| Compound | Symmetry | System | Method | Density of states within about 0.2 eV of the Fermi level [states/eV per atom] |
|---|---|---|---|---|
| WAg | Cmme | (110) facet, 10.3 Å thick | r2SCAN+D3(BJ)-ATM | 0.552 |